| compound | space group | case | theory | result | experiment |
|---|---|---|---|---|---|
| LiFe4PdO8 | C2/m | - | r2SCAN+U | largest atomic moment 3.95 μB; magnetisation 0.08 T; lead of parallel spins over the best other order -240.5 meV per magnetic atom | - |
| Co3Ni | P63/mmc | transition: Curie | PBE linear response, Monte Carlo | Curie temperature by linear response 1565 K | Co3Ni (fcc, Fm-3m): Curie temperature = 1255 K (specific heat) |
| AgCuCl2 | R3m | - | AFQMC on cohesion (with the RPA's size correction) | cohesive energy by AFQMC 2.93 eV per atom; share of the cohesive energy that comes from correlation 42 % | - |
| Zr2ON2 | Fddd | - | r2SCAN meta-GGA | computed least direct gap 1.71 eV | - |
| Ag₂CdS₂ | I4̄2d, tetragonal | - | HSE06 hybrid DFT | computed least direct gap 2.53 eV | - |
| PdSi₂O₆ | C2/m, monoclinic | - | r2SCAN+rVV10 | formation energy -2.1 eV per atom | - |
| LaBi2O4Cl | P4/mmm | - | r2SCAN+rVV10 | magnetic moment 0.0 μB per atom | - |
| RhSeI | F-43m | - | r2SCAN meta-GGA | magnetic moment 0.0 μB per atom | - |
| Co₉Pd | Amm2, orthorhombic | - | r2SCAN meta-GGA | largest atomic moment 1.99 μB; magnetisation 1.73 T; size of the spin polarisation at Fermi level 69 %; lead of parallel spins over the best other order 122 meV per magnetic atom | - |
| KNaAu₂Se₂ | P2₁/m, monoclinic | - | r2SCAN+rVV10 | computed band gap 2.3 eV | - |
| Sc5Si3 | I4/mcm | - | DFT (PBE) | magnetic moment 0.1 μB per atom | - |
| γ-MnO(OH) | - | - | DFT (PBEsol) | computed least direct gap 0.93 eV | - |